| Compound | Symmetry | Case | Method | Remark | Result |
|---|---|---|---|---|---|
| UCu$_5$ | F-43m, #216 | point defect Va$_{\mathrm{U}}^{0}$, 24-site supercell | r²SCAN | - | DOS near E$_F$ (about ±0.4 eV) 0.622 states/eV per atom; electron spin polarization in an energy window around E$_F$ 30.20 %; highest spin magnetic moment among all atomic sites 2.108 Bohr magnetons |
| Ta$_2$Ni$_4$AlGe$_5$ | I4/mmm, #139 | - | HSE | - | formation energy per atom -0.13 eV per atom |
| Y$_3$Pt$_2$AuZn$_3$ | P31m, #157 | point defect Mn$_{\mathrm{Pt}}$, substitution level 1/6 | GGA-PBEsol | - | ΔE$_{sub}$ 3.24 eV |
| SrNi4Ga2 | I4/mcm | (101) surface, 7.9 Å film | r²SCAN | - | work function Φ 3.39 eV |
| Ba$_6$CaMg | I4/mmm, #139 | - | GGA-PBEsol | - | a-axis length 6.350 Å; unit-cell parameter c 20.22 Å; volumetric mass density 3.618 g/cm^3; ⟨d$_{NN}$⟩ 3.938 Å; minimum atomic pair distance r$_{min}$ 3.823 Å |
| Pd9Cu2Zn | P4/mmm | Cd substituting for Zn, 1 in 4 | r²SCAN | - | ΔE$_{sub}$ 0.27 eV |
| BaCu$_4$P$_2$(110) slab | C2/m, #12 | slab thickness = 11.4 Å | MS0 | doubtful: it includes the strain energy of another functional's geometry | E$_{surf}$ 0.84 J/m2 |
| Ta$_4$W$_5$(101) slab | I4/mmm, #139 | slab thickness = 9.1 Å | HSE | - | work function Φ 3.96 eV |